Calculated properties

hexagonal La2O3 in P-3m1, point defect C_La, μ_tot(q = -3) = 2 μB, μ_tot(q = -4) = 1 μB by HISS (remark: the same atoms are lower as another defect; this method missed its lab check) → (3−/4−) thermodynamic transition level above the valence band edge 4.97 eV, (3−/4−) thermodynamic transition level below the conduction band edge 0.92 eV
alpha-quartz SiO2 in P3221, P on Si's site next to interstitial H, net spin 1 μB at charge -1 and 0 μB at charge -2, in a metastable form at charge -2 by DD-r2SCAN (remark: one charge is never the lowest (negative U); the pair isn't bound at some charges) → (−/2−) thermodynamic transition level above the valence band edge 9.49 eV, (−/2−) thermodynamic transition level below the conduction band edge 1.09 eV
GaAs, As_Ga–Te_As pair, lowest formation energy configuration for each q by hybrid DFT (HSE06) (remark: one charge would lose its carrier to a band) → (+/0) thermodynamic transition level above the valence band edge 1.31 eV, pressure coefficient of the (+1/0) transition level relative to the valence band maximum 16 meV/GPa, pressure derivative of the (+1/0) level depth below the conduction-band minimum 101 meV/GPa
Al7BN8 in Cm, point defect Ta_i, ordered phase of the alloy by DD-RSH-CAM (remark: a lower state may be missing; the guest may have taken a host atom's site; spin-orbit coupling matters here, and is left out; less sure for a partly filled d or f shell; this method missed its lab check) → (3+/2+) thermodynamic transition level above the valence band edge 3.09 eV, (3+/2+) thermodynamic transition level below the conduction band edge 2.81 eV, (2+/0) thermodynamic transition level above the valence band edge 3.47 eV, (2+/0) thermodynamic transition level below the conduction band edge 2.42 eV
2H-MoSe2 in P6_3/mmc, point defect Be_Mo by hybrid DFT (HSE06) → (0/−) thermodynamic transition level above the valence band edge 0.24 eV, (0/−) thermodynamic transition level below the conduction band edge 1.17 eV, (−/2−) thermodynamic transition level above the valence band edge 1.05 eV, (−/2−) thermodynamic transition level below the conduction band edge 0.37 eV
anatase TiO2, point defect Fe_Ti, μ_tot(q = 0) = 4 μB, μ_tot(q = -1) = 5 μB by DD-r2SCAN → (0/−) thermodynamic transition level above the valence band edge 1.22 eV, (0/−) thermodynamic transition level below the conduction band edge 2.75 eV
additional tungsten atom in the amorphous HfAl2O5 matrix, ensemble mean over amorphous models, lowest-energy site in each by r2SCAN+rVV10 on r2SCAN geometries (remark: not checked against measurements; a learned potential made the glass) → (5+/4+) thermodynamic transition level above the valence band edge 1.56 eV, (4+/3+) thermodynamic transition level above the valence band edge 2.56 eV, (3+/2+) thermodynamic transition level above the valence band edge 2.98 eV, (2+/0) thermodynamic transition level above the valence band edge 3.17 eV
rutile SnO2 in P4_2/mnm, point defect S_O, μ_tot(q = +1) = 1 μB, μ_tot(q = 0) = 0 μB by hybrid DFT (HSE06) (remark: one charge is never the lowest (negative U)) → (+/0) thermodynamic transition level above the valence band edge 1.07 eV, (+/0) thermodynamic transition level below the conduction band edge 1.79 eV
α-quartz GeO2, N_O–Y_Ge pair, lowest formation energy configuration for each q by hybrid DFT (HSE06) (remark: the pair may not be bound; not checked against measurements) → (−/2−) thermodynamic transition level above the valence band edge 3.62 eV
GaAl7N8 in Cm, point defect Ag_i, ordered phase of the alloy by r2SCAN with HSE06 band edges (remark: a lower state may be missing; less sure for a partly filled d or f shell; the host's gap may be too narrow) → (+/−) thermodynamic transition level above the valence band edge 4.41 eV, (+/−) thermodynamic transition level below the conduction band edge 0.82 eV
AlAs, O_As–Si_Al pair, lowest formation energy configuration for each q by hybrid DFT (HSE06) (remark: the pair may not be bound; not checked against measurements) → (2+/+) thermodynamic transition level above the valence band edge 0.32 eV, pressure coefficient of the (+2/+1) transition level relative to the valence band maximum -107 meV/GPa, pressure derivative of the (+2/+1) level depth below the conduction-band minimum 87 meV/GPa
Ge adsorbed on free-standing single-layer 2H-MoTe2 by dielectric-dependent range-separated hybrid r2SCAN (remark: such values missed their lab check) → (2+/+) thermodynamic transition level above the valence band edge 0.39 eV, (2+/+) thermodynamic transition level below the conduction band edge 1.51 eV, ε(+2/+1) vs. vacuum -5.01 eV, (+/0) thermodynamic transition level above the valence band edge 0.72 eV, (+/0) thermodynamic transition level below the conduction band edge 1.18 eV, ε(+1/0) vs. vacuum -4.68 eV